DFT results

freestanding ZrO2 membrane with (010) faces and 8 cation layers, derived from the monoclinic P21/c polymorph, bare | r²SCAN+rVV10 (remark: not checked against measurements) | surface stress along the 5.13 Å cell edge (tensile positive) 0.95 N/m | surface stress f⊥ (perpendicular to the 5.13 Å cell edge, positive for tension) 4.47 N/m | surface shear stress magnitude along the 5.13 Å cell vector 0.48 N/m